Calculated properties

DFT (r2SCAN) predicts that P in place of Mo at the coincidence heterointerface of tetragonal MoSi2(110) and pure Ti(0001) (most stable site, one solute atom per 0.71 nm², matched at 4:9 surface cells, rotated by 0.1°, Ti strained by 2.8% and 2.5%) (remark: an idealized interface, with no sites tried inside the Ti) has a shortest P-Si distance from the solute of 2.27 Å, a shortest P-Ti distance from the solute of 2.47 Å, a shortest P-Mo distance from the solute of 2.76 Å, a Bader charge of the P solute of -1.43 e and a Voronoi volume of the P solute of 14.9 Å³.